Simulation summary

Crystal & Case & Functional & Nearest-neighbour distance dNN of Cl (neighbour: Zr), charge +1 [Å] & Cl dopant offset from the lattice site at q = +1 [Å] & Nearest-neighbour distance dNN of Cl (neighbour: Zr), charge -1 [Å] & Cl dopant offset from the lattice site at q = -1 [Å] \\
\hline
tetragonal zirconium dioxide & chlorine incorporated on the oxygen sublattice & HSE06 hybrid DFT & 2.43 & 0.05 & 2.40 & 0.31 \\